Ta5Cr4Mn (space group P4/mmm) | r²SCAN | bare plasma frequency ωpl 5.04 eV | Fermi velocity vF (rms) 4.70 ×10⁵ m/s | ρ·λ 9.78 ×10⁻¹⁶ Ω m² | smallest intraband plasma frequency 3.73 eV | maximum plasma frequency 5.58 eV | ρλ product along the best axis 7.73 ×10⁻¹⁶ Ω m²
Ti5C4N (space group #166) | r²SCAN | bare plasma frequency ωpl 4.22 eV | Fermi velocity vF (rms) 5.74 ×10⁵ m/s | ρ·λ 17.0 ×10⁻¹⁶ Ω m² | smallest intraband plasma frequency 3.60 eV | maximum plasma frequency 4.49 eV | ρλ product along the best axis 15.4 ×10⁻¹⁶ Ω m²
ThPdIn (space group P-62m) | r²SCAN | bare plasma frequency ωpl 2.80 eV | Fermi velocity vF (rms) 3.80 ×10⁵ m/s | ρ·λ 25.6 ×10⁻¹⁶ Ω m² | smallest intraband plasma frequency 2.36 eV | maximum plasma frequency 3.51 eV | ρλ product along the best axis 16.5 ×10⁻¹⁶ Ω m²
SrSn (space group Pnma) | r²SCAN | bare plasma frequency ωpl 2.06 eV | Fermi velocity vF (rms) 4.36 ×10⁵ m/s | ρ·λ 55.7 ×10⁻¹⁶ Ω m² | smallest intraband plasma frequency 1.53 eV | maximum plasma frequency 2.31 eV | ρλ product along the best axis 45.1 ×10⁻¹⁶ Ω m²